Crystal; Symmetry; Case; Theory; Remark; Result
α-cristobalite SiO2(101) with 4.9 single silanols per nm²; -; "reaction O-Sc(C5H5)2* + H2O → O-Sc(C5H5)(OH)* + CpH (co-reactant's ligand exchange; following O-H* + ScCp3 → O-Sc(C5H5)2* + CpH; the grafted Sc is bonded to one O and one OH of the surface), 1.63 nm² cell"; r²SCAN+rVV10; "not checked against measurements; includes a rearrangement of the surface"; E_ads before reaction (negative = bound) -1.12 eV
α-Al2O3; R-3c; Bi on Al's site, charge -1, spin 1/2, about C3 symmetry, nucleus: Al with 6 O at 1.88 to 1.99 Å, 3.2 Å from the atom with the most spin; r²SCAN on HSE06 geometries; -; "²⁷Al CQ 2.11 MHz; Voronoi spin population of the atom 0.030 electrons"
the reaction CH3C(CH3)N* → CH3C(CH2)N* + H* on Ni/Si-terminated NiSi(010) (axes b < a < c); -; -; harmonic transition-state theory on optB88-vdW//rev-vdW-DF2; the same calculation in rev-vdW-DF2 missed its lab check on barriers; "log10 of the forward rate coefficient in s⁻¹ at 200 °C 5.0; log10 of the forward rate coefficient in s⁻¹ at 300 °C 6.2; log10 of the forward rate coefficient in s⁻¹ at 400 °C 7.0; log₁₀(k_−1/s⁻¹), reverse step, per site with θ = 1 for each reacting adsorbate, T = 300 °C 5.9"
rutile-structured TiO2 with Ti-site co-substitution of 1 La and 1 Sb per 16-f.u. supercell; -; lowest arrangement found, stress-free, space group P1, the ideal rutile cell's axes a ≤ b, single domain at 0 K and fixed strain; r²SCAN+rVV10 with PBEsol's Born charges and ε∞; "this method missed its lab check; the rutile cell is partly reconstructed; the rutile cell can't hold a distortion that may lower it; seems to include a switch that may be irreversible; the cell is polar, so this may be a frozen ferroelectric's response; undoped rutile TiO2 comes out much too soft"; "dielectric constant along c between fields of ±1 MV/cm 225; electric polarisation induced by a 1 MV/cm field in the less polarisable sense of the c axis 10.29 μC cm⁻²; capacitive energy density on charging to 1 MV/cm along +c or −c, whichever is dielectrically stiffer 4.90 J/cm³; change in c-axis polarization on applying 1 MV/cm along c with the softer polarity 29.36 μC cm⁻²; stored energy density at 1 MV/cm along c (softer field polarity) 4.96 J/cm³"